DFT results

Formula, Space group, Functional, Remark, Result, measured
AlVO3, P-1, r²SCAN+U, -, maximum phonon frequency 799 cm⁻¹; highest Γ-point LO phonon wavenumber 786 cm⁻¹; phonon band center 436 cm⁻¹; θD (from mean phonon frequency) 837 K; largest frequency gap in the phonon band structure 0 cm⁻¹; zero-point energy correction 81.1 meV per atom, -
Zn3SeS2, "Cc, no. 9", r2SCAN, -, maximum phonon frequency 337 cm⁻¹; highest Γ-point LO phonon wavenumber 337 cm⁻¹; phonon band center 193 cm⁻¹; θD (from mean phonon frequency) 371 K; largest frequency gap in the phonon band structure 47 cm⁻¹; zero-point energy correction 36.0 meV per atom, -
NiSrLiF6, "P-31c, no. 163", r²SCAN+U, -, maximum phonon frequency 579 cm⁻¹; phonon band center 270 cm⁻¹; θD (from mean phonon frequency) 518 K; largest frequency gap in the phonon band structure 18 cm⁻¹; zero-point energy correction 50.2 meV per atom; specific heat at constant volume at 298 K 0.713 J/g·K, -
TiTl2Ge3O9, "P6_3/m, no. 176", r2SCAN, -, maximum phonon frequency 940 cm⁻¹, -
YIn3Se4, R-3m, r²SCAN+rVV10, "may be too low, without LO-TO splitting", maximum phonon frequency 227 cm⁻¹, -
orthorhombic perovskite ZrSrO3, "Pnma, no. 62", r2SCAN, -, maximum phonon frequency 787 cm⁻¹; phonon band center 300 cm⁻¹; θD (from mean phonon frequency) 576 K; largest frequency gap in the phonon band structure 160 cm⁻¹; zero-point energy correction 55.9 meV per atom; specific heat at constant volume at 298 K 0.451 J/g·K, -
C2H3O7PU, "P2_1/c, no. 14", r²SCAN+rVV10, -, maximum phonon frequency 3101 cm⁻¹; highest Γ-point LO phonon wavenumber 3101 cm⁻¹; phonon band center 773 cm⁻¹; θD (from mean phonon frequency) 1483 K; largest frequency gap in the phonon band structure 1145 cm⁻¹; zero-point energy correction 143.8 meV per atom, -
TcTi, "Pm-3m, no. 221", r2SCAN, -, maximum phonon frequency 318 cm⁻¹; phonon band center 205 cm⁻¹; θD (from mean phonon frequency) 392 K; largest frequency gap in the phonon band structure 0 cm⁻¹; zero-point energy correction 38.0 meV per atom; specific heat at constant volume at 298 K 0.314 J/g·K, -
TiSrO3, "P2_1/m, no. 11", r2SCAN, -, maximum phonon frequency 903 cm⁻¹; highest Γ-point LO phonon wavenumber 903 cm⁻¹; phonon band center 348 cm⁻¹; θD (from mean phonon frequency) 668 K; largest frequency gap in the phonon band structure 0 cm⁻¹; zero-point energy correction 64.8 meV per atom, TiSrO3 (Pm-3m): Debye temperature 490 K
GaBiO3, "Pmc2_1, no. 26", r2SCAN, -, maximum phonon frequency 727 cm⁻¹; highest Γ-point LO phonon wavenumber 718 cm⁻¹; phonon band center 318 cm⁻¹; θD (from mean phonon frequency) 610 K; largest frequency gap in the phonon band structure 0 cm⁻¹; zero-point energy correction 59.1 meV per atom, -
ZnMnInS4, Imma, r2SCAN, -, maximum phonon frequency 361 cm⁻¹; phonon band center 197 cm⁻¹; θD (from mean phonon frequency) 378 K; largest frequency gap in the phonon band structure 0 cm⁻¹; zero-point energy correction 36.6 meV per atom; specific heat at constant volume at 298 K 0.441 J/g·K, -
SmPS4, "I4_1/acd, no. 142", r2SCAN, -, maximum phonon frequency 596 cm⁻¹; phonon band center 250 cm⁻¹; θD (from mean phonon frequency) 480 K; largest frequency gap in the phonon band structure 125 cm⁻¹; zero-point energy correction 46.6 meV per atom; specific heat at constant volume at 298 K 0.415 J/g·K, -
KYTe2, R-3m, r²SCAN+rVV10, -, maximum phonon frequency 197 cm⁻¹; highest Γ-point LO phonon wavenumber 197 cm⁻¹; phonon band center 108 cm⁻¹; θD (from mean phonon frequency) 208 K; largest frequency gap in the phonon band structure 0 cm⁻¹; zero-point energy correction 20.2 meV per atom, -
Ru2MgO6, "P4_2/mnm, no. 136", r2SCAN, "may be too low, without LO-TO splitting", maximum phonon frequency 768 cm⁻¹, -
TiCa4N4, "P-1, no. 2", r2SCAN, -, maximum phonon frequency 729 cm⁻¹; highest Γ-point LO phonon wavenumber 729 cm⁻¹; phonon band center 323 cm⁻¹; θD (from mean phonon frequency) 619 K; largest frequency gap in the phonon band structure 42 cm⁻¹; zero-point energy correction 60.0 meV per atom, -
HgCdS2, P-4m2, r²SCAN+rVV10, -, maximum phonon frequency 300 cm⁻¹; phonon band center 162 cm⁻¹; θD (from mean phonon frequency) 310 K; largest frequency gap in the phonon band structure 74 cm⁻¹; zero-point energy correction 30.0 meV per atom; specific heat at constant volume at 298 K 0.247 J/g·K, -
InNdBaO4, "P2_1/c, no. 14", r2SCAN, -, maximum phonon frequency 668 cm⁻¹; phonon band center 261 cm⁻¹; θD (from mean phonon frequency) 501 K; largest frequency gap in the phonon band structure 0 cm⁻¹; zero-point energy correction 48.6 meV per atom; specific heat at constant volume at 298 K 0.323 J/g·K, -
CuLi2P2O7, "C2/c, no. 15", r2SCAN, -, maximum phonon frequency 1255 cm⁻¹; highest Γ-point LO phonon wavenumber 1245 cm⁻¹; phonon band center 500 cm⁻¹; θD (from mean phonon frequency) 959 K; largest frequency gap in the phonon band structure 103 cm⁻¹; zero-point energy correction 93.0 meV per atom, -
half-Heusler PtTmSb, -, r2SCAN, "may be too low, without LO-TO splitting", maximum phonon frequency 176 cm⁻¹, -
ZrSnSeS3, Pmn21, r²SCAN+rVV10, -, maximum phonon frequency 342 cm⁻¹; highest Γ-point LO phonon wavenumber 341 cm⁻¹; phonon band center 184 cm⁻¹; θD (from mean phonon frequency) 354 K; largest frequency gap in the phonon band structure 0 cm⁻¹; zero-point energy correction 34.3 meV per atom, -
La2GeS5, "P2_1/c, no. 14", r2SCAN, -, maximum phonon frequency 433 cm⁻¹; highest Γ-point LO phonon wavenumber 433 cm⁻¹; phonon band center 195 cm⁻¹; θD (from mean phonon frequency) 373 K; largest frequency gap in the phonon band structure 51 cm⁻¹; zero-point energy correction 36.2 meV per atom, -
BrCl, "Cmcm, no. 63", r²SCAN+rVV10, -, maximum phonon frequency 283 cm⁻¹; highest Γ-point LO phonon wavenumber 281 cm⁻¹; phonon band center 137 cm⁻¹; θD (from mean phonon frequency) 262 K; largest frequency gap in the phonon band structure 0 cm⁻¹; zero-point energy correction 25.4 meV per atom, -
RuSc2BiO8, "Cmmm, no. 65", r2SCAN, -, maximum phonon frequency 751 cm⁻¹; phonon band center 358 cm⁻¹; θD (from mean phonon frequency) 686 K; largest frequency gap in the phonon band structure 0 cm⁻¹; zero-point energy correction 66.5 meV per atom; specific heat at constant volume at 298 K 0.435 J/g·K, -
BiSbTe, "Pnma, no. 62", r²SCAN+rVV10, "may be too low, without LO-TO splitting", maximum phonon frequency 173 cm⁻¹, -